DFT results

A (100)-oriented surface of W$_2$RuPt intermetallic (space group No. 139) (t$_{film}$ = 7.8 Å) was studied in BEEF-vdW (remark: doubtful: it includes the strain energy of another functional's geometry), where its surface energy equals 3.2 J/m².

Within optPBE-vdW, the (100) surface of Sc5Fe (space group C2/m) (20.4 Å film) (remark: doubtful: it includes the strain energy of another functional's geometry) is found to have a surface energy of 1.1 J/m².

L21 ScPt$_2$In(110) (t$_{film}$ = 6.9 Å) was studied in vdW-DF3-opt1 (remark: doubtful: it includes the strain energy of another functional's geometry), where its surface energy equals 1.3 J/m².

The (100) surface of CoNbGe2 (space group P4/nmm) (12.9 Å film) was studied in DFT (r2SCAN), where its surface energy equals 1.9 J/m².